Computed values

At the r2SCAN+rVV10 level, non-crystalline As$_{38}$S$_{33}$Se$_{29}$ (remark: a learned potential made the glass) shows a density of 3.693 g/cm³, a Young's modulus of 14.2 GPa, a mean coordination of 2.38, a mean bond length of 2.346 Å and a formation energy of -0.0474 eV/atom.
According to r2SCAN meta-GGA, non-crystalline Ge$_{24}$Te$_{44}$S$_{32}$ (remark: a learned potential made the glass) has a static dielectric constant of 13.8.